Calculated properties

We ran r²SCAN on lanthanum nickel indium hydride (La$_2$Ni$_2$InH$_5$) (space group No. 127) and found that its volume is 13.2 Å³ per atom.

When LiBC$_2$O$_6$ (space group No. 5) is calculated with HSE06, the E$_{form}$ is -1.81 eV atom⁻¹.

We ran PBEsol on tantalum niobium nitride (TaNbN) (space group No. 157) and found that its net magnetic moment μ is 0.00 μB per atom.

When TlCrF3 (space group I4/mcm) is calculated with HSE06, the decrease in HSE06 E$_g$ on switching to the FM configuration is 0.17 eV and the HSE06 electronic gap with all magnetic moments aligned parallel is 2.27 eV.

When vanadium tungsten oxide (VWO$_4$) (space group No. 2) is calculated with r²SCAN+U, the volume is 10.9 Å³ per atom.

We ran PBE on vanadium ruthenium silicide (VRu$_2$Si$_2$) (space group No. 12) and found that its theoretical density is 7.56 g cm⁻³, its energy above the lowest-energy combination of other phases is 253 meV per atom, its cohesive energy of the solid is 5.96 eV atom⁻¹ and its electronic DOS g(E$_F$) is 1.01 per eV per atom.

We ran HSE06+D3 on VPSe3 (space group R-3) and found that its calculated band-gap energy is 2.40 eV.

We ran r²SCAN+U+rVV10 on MnSO4·H2O (space group C2/c) and found that its calculated smallest direct gap is 4.52 eV.

We ran r²SCAN+U on lithium chromium oxide (LiCrO$_2$) (space group No. 59) and found that its theoretical density is 4.32 g cm⁻³ and its energy above the lowest-energy combination of other phases is 44 meV per atom.

When the Cr-Ru-Os compound CrRu$_2$Os$_2$ (space group No. 194) is calculated with r²SCAN, the highest magnetic moment on any atom is 2.57 μ_B, the magnetisation μ$_{0M}$ is 0.00 T, the abs(P(E$_F$)) is 0.0 % and the lowest energy among non-FM spin configurations, referenced to FM is -155.1 meV per magnetic atom.

When CdI2-type TiCl$_2$ is calculated with r²SCAN+rVV10, the net magnetic moment μ is 0.00 μB per atom.

When cesium iridium bromide (Cs$_2$IrBr$_6$) (space group No. 225) is calculated with r²SCAN+rVV10, the theoretical density is 5.34 g cm⁻³, the energy above the lowest-energy combination of other phases is -36 meV per atom, the cohesive energy of the solid is 3.17 eV atom⁻¹ and the electronic DOS g(E$_F$) is 0.80 per eV per atom.